| compound | space group | functional | remark | total magnetic moment per atom [μB per atom] |
|---|---|---|---|---|
| AgGa4P3Se2 | Cmc21 | r²SCAN+rVV10 | - | 0.0 |
| Y₂CuFeO₅ | Pmn2₁ | DFT-HSE06 | - | 0.0 |
| Ca₃NbO₅ | P2₁/c | DFT-r2SCAN | - | 0.1 |
| TaSiAs | P4/nmm | DFT-r2SCAN | - | 0.0 |
| Y4TiSb5 | Pmma | r²SCAN+rVV10 | - | 0.1 |
| V₃Tc₂MnRu₂ | Fmmm | r²SCAN+rVV10 | - | 0.5 |
| PmScSiO₅ | P2₁/c | r²SCAN+rVV10 | 4f moments left out | 0.0 |
| MgAl₂RuO₆ | R3̄ | DFT-r2SCAN | - | 0.0 |
| Al₄Ge₃ | P2/m | DFT-r2SCAN | - | 0.0 |
| BaLaMnF7 | P212121 | r²SCAN+U | the magnetic order is undecided | 0.5 |
| Ba₃Sr₆La₆Al₆Re₄O₃₅ | Immm | DFT-r2SCAN | - | 0.0 |
| Sr₂CdAs₂ | Cmc2₁ | r²SCAN+rVV10 | - | 0.0 |
| IrP2O5 | P-1 | DFT-r2SCAN | - | 0.0 |
| RbFeO₂ (rubidium ferrite) | P4₂/mnm | r²SCAN+U | - | 0.0 |
| Ba2(AsO4)F | P21/c | r²SCAN+rVV10 | - | 0.0 |
| W3Te2S12 | P1 | r²SCAN+D4 | - | 0.0 |